Calculations on layered hexagonal Al$_{0.75}$Sc$_{0.25}$N alloyed with B (8.33% of the cation sublattice), flat layers imposed (epitaxially strained to the (0001) plane of the wurtzite phase at -2% biaxial strain, single Al$_{32}$Sc$_{12}$B$_4$N$_{48}$ SQS) with HSE06 on r2SCAN+rVV10 geometries (remark: not checked against measurements) yield a highest occupied level with respect to that of the wurtzite film, using the anions for alignment of 0.09 eV and a ΔE$_c$ (conduction-band edge minus that of the wurtzite film, anion-referenced) of -0.24 eV.

With HSE06 on r2SCAN+rVV10 geometries, we obtain for layered hexagonal AlN alloyed with Gd (16.7% of the cation sublattice), flat layers imposed (epitaxially strained to the (0001) plane of the wurtzite phase at -3% biaxial strain, single Al$_{40}$Gd$_8$N$_{48}$ SQS) (remark: not checked against measurements; 4f levels left out) a highest occupied level with respect to that of the wurtzite film, using the anions for alignment of 0.73 eV and a ΔE$_c$ (conduction-band edge minus that of the wurtzite film, anion-referenced) of -1.160 eV.

With HSE06 on r2SCAN+rVV10 geometries, we obtain for layered hexagonal GaN alloyed with Lu (8.33% of the cation sublattice), flat layers imposed (epitaxially strained to the (0001) plane of the wurtzite phase at -3% biaxial strain, single Ga$_{44}$Lu$_4$N$_{48}$ SQS) (remark: not checked against measurements) a highest occupied level with respect to that of the wurtzite film, using the anions for alignment of 0.11 eV and a ΔE$_c$ (conduction-band edge minus that of the wurtzite film, anion-referenced) of -0.68 eV.

With HSE06 on r2SCAN+rVV10 geometries, we obtain for layered hexagonal (held flat) AlN with Gd on 8.33% of the cation sites (clamped to the wurtzite phase's (0001) plane at -1% biaxial strain, one quasi-random Al44Gd4N48 cell) (remark: not checked against measurements; 4f levels left out) a highest occupied level with respect to that of the wurtzite film, using the anions for alignment of 1.10 eV and a ΔE$_c$ (conduction-band edge minus that of the wurtzite film, anion-referenced) of -0.13 eV.

Calculations on layered hexagonal GaN alloyed with Lu (16.7% of the cation sublattice), flat layers imposed (epitaxially strained to the (0001) plane of the wurtzite phase at -1% biaxial strain, single Ga$_{40}$Lu$_8$N$_{48}$ SQS) with HSE06 on r2SCAN+rVV10 geometries (remark: not checked against measurements) yield a highest occupied level with respect to that of the wurtzite film, using the anions for alignment of 0.44 eV and a ΔE$_c$ (conduction-band edge minus that of the wurtzite film, anion-referenced) of 0.09 eV.

Calculations on layered hexagonal AlN alloyed with Sc (16.7% of the cation sublattice), flat layers imposed (epitaxially strained to the (0001) plane of the wurtzite phase at +2% biaxial strain, single Al$_{40}$Sc$_8$N$_{48}$ SQS) with HSE06 on r2SCAN+rVV10 geometries (remark: not checked against measurements) yield a highest occupied level with respect to that of the wurtzite film, using the anions for alignment of 1.20 eV and a ΔE$_c$ (conduction-band edge minus that of the wurtzite film, anion-referenced) of -0.32 eV.

With HSE06 on r2SCAN+rVV10 geometries, we obtain for layered hexagonal (held flat) AlN with Mg on 25% of the cation sites and Ta on 12.5% of the cation sites (clamped to the wurtzite phase's (0001) plane at -1% biaxial strain, one quasi-random Al30Mg12Ta6N48 cell) (remark: not checked against measurements) a highest occupied level with respect to that of the wurtzite film, using the anions for alignment of 0.37 eV and a ΔE$_c$ (conduction-band edge minus that of the wurtzite film, anion-referenced) of -0.73 eV.

Calculations on planar layered-hexagonal GaN, constrained flat (ε$_{xx}$ = ε$_{yy}$ = +3% referred to the wurtzite phase's (0001) plane) with HSE06 on r2SCAN+rVV10 geometries (remark: not checked against measurements) yield a highest occupied level with respect to that of the wurtzite film, using the anions for alignment of 0.35 eV and a ΔE$_c$ (conduction-band edge minus that of the wurtzite film, anion-referenced) of 0.34 eV.